Simulation summary

H interstitial at the SiO2/Si0.75Ge0.25(001) interface (Si0.75Ge0.25 strained to Si), depth 8.3 Å in Si0.75Ge0.25 from interface 1, 1 Ge + 1 Si neighbours for q = +1, 1 Si for q = -1 by HSE06 (remark: one site in one model; this method missed its lab check) -> isotropic Ge-73 hyperfine coupling of the atom with the most spin (charge state 0) -67.5 MHz